Calculated properties

We ran PET-OMat-S (machine-learned potential) on Ti3Nb3Al2C4 (P3m1, no. 156) and found that its E_form is -0.69 eV per atom.